N on Si's site with added H near the interface of HfO2/SiO2 on Si0.75Ge0.25(001) strained to Si, 2.7 Å into the Si0.75Ge0.25 from interface 1, the upper (001) face of Si0.75Ge0.25 against SiO2 by HSE06 hybrid DFT (remark: one site in one model; not checked against measurements) => binding energy (positive if bound) relative to interstitial H 6.6 Å into the Si0.75Ge0.25 (Fermi level at the VBM of Si0.75Ge0.25) 1.91 eV, binding energy (positive if bound) relative to interstitial H 6.6 Å into the Si0.75Ge0.25 (Fermi level at mid-gap of Si0.75Ge0.25) 2.37 eV, binding energy (positive if bound) relative to interstitial H 6.6 Å into the Si0.75Ge0.25 (Fermi level at the CBM of Si0.75Ge0.25) 1.62 eV